Formula  Symmetry  Functional  Result
C16H11N5S2  P-1  HSE06  computed least direct gap 2.73 eV; computed band gap with spin-orbit coupling 2.72 eV
lithium titanium fluoride LiTiF<sub>5</sub>  Immm  r2SCAN  computed least direct gap 4.59 eV
FeTiO<sub>3</sub> (ferrous titanate)  Cc  HSE06  computed least direct gap 2.31 eV
barium calcium cadmium chloride BaCaCdCl<sub>6</sub>  P-31c  HSE06  computed least direct gap 5.92 eV; computed band gap with spin-orbit coupling 5.90 eV
NbOCl<sub>3</sub> (niobium(V) oxychloride)  P4<sub>2</sub>/mnm  HSE06  computed least direct gap 3.65 eV; computed band gap with spin-orbit coupling 3.53 eV
sodium lithium beryllium fluoride Na<sub>2</sub>LiBe<sub>2</sub>F<sub>7</sub>  P-42<sub>1</sub>m  GW (G0W0 from r²SCAN)  computed least direct gap 13.03 eV; quasiparticle weight at valence top 0.84; quasiparticle weight at conduction bottom 0.91
Rb<sub>3</sub>I<sub>2</sub>Br  P-3m1  HSE06  computed least direct gap 4.88 eV; computed band gap with spin-orbit coupling 4.55 eV; computed least direct gap with spin-orbit coupling 4.55 eV
TiAtCl<sub>2</sub>  Amm2  HSE06  computed least direct gap 2.31 eV; computed band gap with spin-orbit coupling 2.06 eV
NaUSiO<sub>5</sub>  C2/c  HSE06  computed least direct gap 3.97 eV
LiSrPO<sub>4</sub> (lithium strontium phosphate)  P6<sub>1</sub>  HSE06  computed least direct gap 7.13 eV; computed band gap with spin-orbit coupling 7.06 eV
cesium sodium lithium arsenide Cs<sub>2</sub>NaLi<sub>3</sub>As<sub>2</sub>  Pm  HSE06  computed least direct gap 1.21 eV; computed band gap with spin-orbit coupling 1.20 eV
barium lead cadmium fluoride BaPbCd<sub>2</sub>F<sub>8</sub>  I-4m2  r2SCAN  computed least direct gap 4.93 eV; computed band gap with spin-orbit coupling 4.27 eV
Cr<sub>2</sub>Am(P<sub>2</sub>O<sub>7</sub>)<sub>2</sub>  P-1  r²SCAN+U  computed least direct gap 0.44 eV; computed band gap with spin-orbit coupling 0.12 eV
barium titanium sulfide Ba<sub>2</sub>TiS<sub>4</sub>  P2<sub>1</sub>/c  HSE06  computed least direct gap 3.21 eV; computed band gap with spin-orbit coupling 3.20 eV
lutetium cobalt oxide Lu<sub>2</sub>Co<sub>2</sub>O<sub>7</sub>  I4<sub>1</sub>/a  r²SCAN+U  computed least direct gap 1.24 eV
C<sub>12</sub>H<sub>12</sub>BiBr<sub>3</sub>N<sub>2</sub>  P-1  HSE06  computed least direct gap 3.94 eV; computed band gap with spin-orbit coupling 3.48 eV; computed least direct gap with spin-orbit coupling 3.50 eV